Task: estimate the r2SCAN+rVV10 result for a wurtzite Al₀.₆₇Sc₀.₃₃N(0001) thin-film capacitor with its top and bottom Pt(111) electrodes shorted together (8 cation planes thick, ordered alloy with zigzag chains of the rarer cation, fcc Pt strained to fit the film, single domain, with In in place of all the outermost cations at its top interface, polarized away from the top interface, at the interface that the polarization points toward) (remark: not checked against measurements; an interface reacted).
Answer: distance between the film's outermost cation plane and the first electrode plane 2.41 Å, first-layer buckling of the electrode 0.13 Å, Bader charge summed over the near half of the electrode, per interface area -5.11 e/nm², mean QTAIM charge of the outermost N atoms in the film -2.17 e and maximum height of the film's N atoms above its outermost cation plane -0.42 Å

Q: What does r2SCAN+rVV10 give for the short-circuited Hf/wz-ZnO/Hf heterostructure with all layers (0001)-oriented (8 cation planes thick, hcp Hf strained to fit the film, single domain, at the interface that the polarization points toward) (remark: not checked against measurements; an interface reacted; the film reconstructed here)?
A: The distance between the film's outermost cation plane and the first electrode plane is 3.13 Å, the first-layer buckling of the electrode is 0.00 Å, the Bader charge summed over the near half of the electrode, per interface area is 12.18 e/nm², the mean QTAIM charge of the outermost O atoms in the film is -1.36 e and the maximum height of the film's O atoms above its outermost cation plane is 2.01 Å.